First-principles data

interstitial H near the amorphous SiO2/β-Ga2O3(-201) interface, 1.5 Å into the amorphous SiO2 from interface 2, bonded to 1 O at charge +1, bonded to 1 Ga at charge -1 | HSE06 hybrid DFT (remark: one site in one model; a metastable level; the H stays a proton, with its electrons on the stack's own atoms; this method missed its lab check; includes rebonding) | vertical level above valence band of β-Ga2O3 (charge -1 to 0) 0.62 eV | reorganisation energy released in charge state 0 after vertical charge transition from -1 2.28 eV | ΔQ between the relaxed geometries of charge states 0 and -1 9.7 amu^½ Å